DFT results

Compound; Space group; System; Functional; Remark; Result; experiment
orthorhombic HfZrTi₂S₈; Cmm2, no. 35; (001)-plane biaxial strain: -1%; GFN1-xTB (tight binding); doubtful: the gap is so narrow that the bands may be inverted; m_h* (harmonic average over directions) 0.284 m_e; -
cubic Be₃ZnSe₄; P4̄3m, no. 215; -; DFT (PBEsol); -; bulk modulus 76 GPa; -
CuGe3Te4; Cmmm; -0.8% uniaxial strain along [001]; DFT (PBE); -; cell volume per atom 25.1 Å³ per atom; -
tetragonal CdI₂; P4₂/nmc, no. 137; -; rVV10; -; "m_h* (harmonic average over directions) 0.597 m_e; shear modulus (VRH average) 6.09 GPa; Hill-averaged Young's modulus 16.29 GPa; elastic tensor component C11 32.17 GPa; elastic tensor component C12 6.74 GPa"; CdI2 (CdI2 type, P-3m1): shear modulus 8.51 GPa (298 K, Hill average of single-crystal elastic constants, Brillouin scattering)
monoclinic SnMoS₄; P2/m, no. 10; using the SnMoSe₄ cell parameters; r2SCAN+rVV10; -; "nearest-neighbor distance averaged over all atoms 2.472 Å; average of the 3 shortest interatomic distances from the S site 2.564 Å"; -
rhombohedral ZnCl₂; R3̄m, no. 166; using the MnCl₂ cell parameters; DFT-LDA; -; m_e* 0.35 m_e; -
B2 AgF; -; (001)-plane biaxial strain: -1%; PET-OMat-S (machine-learned potential); -; lowest zone-centre optic mode frequency (negative when imaginary) 128.6 cm-1; -
cubic MoNiSi; F4̄3m, no. 216; -; PET-OMat-S (machine-learned potential); -; E_f 0.03 eV atom⁻¹; -
trigonal Hf₃V₂S₂Se₈; P3m1, no. 156; [11̄00] axis strained uniaxially by +1.6%; PBE+D3(BJ); -; strain averaged over the two transverse directions -0.352 %; -
monoclinic In₂SbBi; P2₁/m, no. 11; (001)-plane biaxial strain: +0.8%; DFT (PBEsol); -; "maximum distance from Bi to its first-shell neighbors 3.104 Å; ε_⊥ (normal to the (001) plane) -0.798 %"; -
hcp Co; -; -; TPSS; -; total magnetic moment per atom 1.66 μB per atom; saturation moment per atom 1.72 μB (bulk)
NbWS4; -; sheet, +0.8% biaxial strain in its plane; GFN1-xTB (tight binding); -; lowest zone-centre optic mode frequency (negative when imaginary) 105.3 cm-1; -
Ti2WNiSi4; Pm; +2.4% biaxial strain in the (001) plane; PET-OMat-S (machine-learned potential); -; "E_strain 7.900 meV per atom; average in-plane stress (tensile positive) 3.272 GPa"; -
rhombohedral CuGaTi₂O₆; R3, no. 146; [11̄00] axis strained uniaxially by +0.8%; DFT (PBE); -; strain averaged over the two transverse directions -0.269 %; -
matlockite-type PbFI; -; -; r2SCAN meta-GGA; -; calculated smallest direct gap 2.428 eV; -
trigonal Hf₃Zr₃Al₆C₁₀; P3̄m1, no. 164; -; r2SCAN meta-GGA; doubtful: it includes the strain energy of another functional's geometry; E_f -0.77 eV atom⁻¹; -